Cd6ZnTe7 (space group R3m), neutral cadmium antisite on the tellurium site (site 7 of 7), 42-atom cell, chemical potentials of the pure elements by PBEsol (remark: doubtful) => defect formation enthalpy ΔH_f 3.00 eV